We ran DFT-r2SCAN on rhombohedral KTiS₂ in No. 160 and found that its Ti quadrupolar coupling constant C_Q (absolute value) is 6.55 MHz and its highest Ti NQR frequency is 1.40 MHz.
When K2MgZn2Se4 in C2/m is calculated with r2SCAN+rVV10, the Mg quadrupolar coupling constant C_Q (absolute value) is 11.3 MHz, the highest Mg NQR frequency is 3.37 MHz, the principal component of the electric field gradient at the zinc site is -3.47 ×10²¹ V/m², the Zn quadrupolar asymmetry parameter η_Q is 0.49, the Zn quadrupolar coupling constant C_Q (absolute value) is 10.2 MHz and the highest Zn NQR frequency is 2.94 MHz.
When KLiCrCl6 in C2 is calculated with r2SCAN+U+rVV10, the Li quadrupolar coupling constant C_Q (absolute value) is 0.023 MHz, the highest Li NQR frequency is 0.012 MHz, the principal component of the electric field gradient at the chromium site is -6.36 ×10²¹ V/m², the Cr quadrupolar asymmetry parameter η_Q is 0.02, the Cr quadrupolar coupling constant C_Q (absolute value) is 23.1 MHz and the highest Cr NQR frequency is 11.5 MHz.
When tetragonal Hf₂NiPdCu₂In₂ in No. 115 is calculated with DFT-r2SCAN, the Ni quadrupolar coupling constant C_Q (absolute value) is 0.333 MHz, the highest Ni NQR frequency is 0.167 MHz, the principal component of the electric field gradient at the palladium site is -0.18 ×10²¹ V/m², the Pd quadrupolar asymmetry parameter η_Q is 0.00, the Pd quadrupolar coupling constant C_Q (absolute value) is 2.81 MHz and the highest Pd NQR frequency is 0.843 MHz.
We ran DFT-r2SCAN on monoclinic VFe₄Ge in No. 12 and found that its Ge quadrupolar coupling constant C_Q (absolute value) is 23.3 MHz and its highest Ge NQR frequency is 3.83 MHz.
When orthorhombic Y₂ZrAl in No. 44 is calculated with DFT-r2SCAN, the Al quadrupolar coupling constant C_Q (absolute value) is 1.62 MHz and the highest Al NQR frequency is 0.470 MHz.
When BaCuGaF6 in C2 is calculated with DFT-r2SCAN, the Cu quadrupolar coupling constant C_Q (absolute value) is 26.7 MHz, the highest Cu NQR frequency is 13.7 MHz, the principal component of the electric field gradient at the gallium site is -2.27 ×10²¹ V/m², the Ga quadrupolar asymmetry parameter η_Q is 0.31, the Ga quadrupolar coupling constant C_Q (absolute value) is 9.38 MHz and the highest Ga NQR frequency is 4.77 MHz.
We ran DFT-r2SCAN on orthorhombic Co₂PdPt in No. 65 and found that its Pd quadrupolar coupling constant C_Q (absolute value) is 43.8 MHz and its highest Pd NQR frequency is 12.0 MHz.
When tetragonal lithium zinc thiophosphate in No. 82 is calculated with DFT-r2SCAN, the Zn quadrupolar coupling constant C_Q (absolute value) is 4.08 MHz, the highest Zn NQR frequency is 1.22 MHz, the principal component of the electric field gradient at the phosphorus site is 0.158 ×10²¹ V/m², the P quadrupolar asymmetry parameter η_Q is 0.00, the principal component of the electric field gradient at the sulfur site is 18.7 ×10²¹ V/m² and the S quadrupolar asymmetry parameter η_Q is 0.41.
When orthorhombic IrPd₂Ga₂ in No. 65 is calculated with DFT-r2SCAN, the Ga quadrupolar coupling constant C_Q (absolute value) is 3.36 MHz and the highest Ga NQR frequency is 1.69 MHz.
When monoclinic CaIrZnIn in No. 12 is calculated with DFT-r2SCAN, the Zn quadrupolar coupling constant C_Q (absolute value) is 19.1 MHz, the highest Zn NQR frequency is 5.71 MHz, the principal component of the electric field gradient at the indium site is 7.51 ×10²¹ V/m², the In quadrupolar asymmetry parameter η_Q is 0.89, the In quadrupolar coupling constant C_Q (absolute value) is 140 MHz and the highest In NQR frequency is 21.8 MHz.
When tetragonal Rb₂BaOs₂O₇ in No. 139 is calculated with DFT-r2SCAN, the Ba quadrupolar coupling constant C_Q (absolute value) is 13.2 MHz and the highest Ba NQR frequency is 6.58 MHz.
When monoclinic KBr₂Cl₆ in No. 15 is calculated with r2SCAN+rVV10, the Br quadrupolar coupling constant C_Q (absolute value) is 786 MHz and the highest Br NQR frequency is 395 MHz.
We ran DFT-r2SCAN on La8InGa2 in C2/m and found that its Ga quadrupolar coupling constant C_Q (absolute value) is 30.4 MHz and its highest Ga NQR frequency is 15.2 MHz.
When tetragonal SrCaSi in No. 129 is calculated with DFT-r2SCAN, the Ca quadrupolar coupling constant C_Q (absolute value) is 0.332 MHz, the highest Ca NQR frequency is 0.071 MHz, the principal component of the electric field gradient at the silicon site is 0.48 ×10²¹ V/m² and the Si quadrupolar asymmetry parameter η_Q is 0.00.
When tetragonal MgAs₂ in No. 98 is calculated with DFT-r2SCAN, the As quadrupolar coupling constant C_Q (absolute value) is 192 MHz and the highest As NQR frequency is 101 MHz.
When tetragonal Rb₂ReBr₅F in No. 107 is calculated with r2SCAN+rVV10, the Re quadrupolar coupling constant C_Q (absolute value) is 721 MHz, the highest Re NQR frequency is 216 MHz, the principal component of the electric field gradient at the fluorine site is 11.2 ×10²¹ V/m² and the F quadrupolar asymmetry parameter η_Q is 0.00.
When hexagonal Hf₆ZnSb₂ in No. 189 is calculated with DFT-r2SCAN, the Sb quadrupolar coupling constant C_Q (absolute value) is 30.2 MHz and the highest Sb NQR frequency is 9.05 MHz.
We ran r2SCAN+rVV10 on monoclinic C₁₃H₁₄Br₂Ti in No. 15 and found that its Br quadrupolar coupling constant C_Q (absolute value) is 167 MHz and its highest Br NQR frequency is 89.6 MHz.
We ran r2SCAN+rVV10 on Sr2ZnHfSe5 in Cmc21 and found that its Hf quadrupolar coupling constant C_Q (absolute value) is 1100 MHz and its highest Hf NQR frequency is 234 MHz.
We ran r2SCAN+U on orthorhombic CsNaFeO₃ in No. 63 and found that its Na quadrupolar coupling constant C_Q (absolute value) is 1.78 MHz, its highest Na NQR frequency is 0.987 MHz, its principal component of the electric field gradient at the iron site is -10.9 ×10²¹ V/m² and its Fe quadrupolar asymmetry parameter η_Q is 0.34.
We ran DFT-r2SCAN on trigonal SrGaSiH in No. 156 and found that its H quadrupolar coupling constant C_Q (absolute value) is 0.023 MHz and its highest H NQR frequency is 0.017 MHz.
We ran DFT-r2SCAN on Pd2PtBi in P4/mmm and found that its Bi quadrupolar coupling constant C_Q (absolute value) is 30.8 MHz and its highest Bi NQR frequency is 5.14 MHz.
When RbCaPuCl6 in P-31c is calculated with r2SCAN+U, the Ca quadrupolar coupling constant C_Q (absolute value) is 0.358 MHz, the highest Ca NQR frequency is 0.075 MHz, the principal component of the electric field gradient at the chlorine site is -3.32 ×10²¹ V/m², the Cl quadrupolar asymmetry parameter η_Q is 0.82, the Cl quadrupolar coupling constant C_Q (absolute value) is 6.56 MHz and the highest Cl NQR frequency is 3.63 MHz.